First-principles data

| Crystal | Space group | System | Theory | Remark | Result |
|---|---|---|---|---|---|
| Re3B | Cmcm | r2SCAN cell and atomic positions, with b > c > a | LAK + Boltzmann transport with a constant mean free path | the same calculation in r2SCAN missed its lab check; so anisotropic that a polycrystal's value can lie far from the mean | ordinary weak-field Hall coefficient at 295 K (negative if electron-like) (field along a) -2.40 ×10⁻¹⁰ m³/C; ordinary weak-field Hall coefficient at 295 K (negative if electron-like) (field along b) 0.065 ×10⁻¹⁰ m³/C; ordinary weak-field Hall coefficient at 295 K (negative if electron-like) (field along c) -1.34 ×10⁻¹⁰ m³/C; ordinary weak-field Hall coefficient at 295 K (negative if electron-like) (averaged over directions) -1.23 ×10⁻¹⁰ m³/C |
| MgBaSi | P4/nmm | r2SCAN-optimized geometry | PBEsol + Boltzmann transport with a constant mean free path | the same calculation in r2SCAN missed its lab check; the mean Hall coefficient's sign depends on the scattering that is assumed; so anisotropic that a polycrystal's value can lie far from the mean | ordinary weak-field Hall coefficient at 295 K (negative if electron-like) (field along a) -37.7 ×10⁻¹⁰ m³/C; ordinary weak-field Hall coefficient at 295 K (negative if electron-like) (field along c) 48.7 ×10⁻¹⁰ m³/C; ordinary weak-field Hall coefficient at 295 K (negative if electron-like) (averaged over directions) -8.93 ×10⁻¹⁰ m³/C |
| Ir7Mg4As6 | Im-3m | r2SCAN-optimized geometry | r2SCAN+SOC + Boltzmann transport with a constant mean free path | the same calculation in r2SCAN missed its lab check | ordinary weak-field Hall coefficient at 295 K (negative if electron-like) 3.76 ×10⁻¹⁰ m³/C |
| monoclinic cobalt monogermanide | - | crystal structure from r²SCAN, cell edges b, c, a in order of increasing length | r2SCAN + Boltzmann transport with a constant relaxation time | this method missed its lab check on Hall coefficients for a constant mean free path; so anisotropic that a polycrystal's value can lie far from the mean | ordinary weak-field Hall coefficient at 295 K (negative if electron-like) (averaged over directions) 0.406 ×10⁻¹⁰ m³/C |